DFT results

We ran MACE-MPA-0 (machine-learned potential) on Na4B2O5 (space group C2/c, #15) and found that its E_form is -2.21 eV/atom.

We ran PBEsol on the (11-20) surface of AgInGe2O6 (space group R-3) (7.8 Å film) and found that its calculated bandgap energy is 0.99 eV.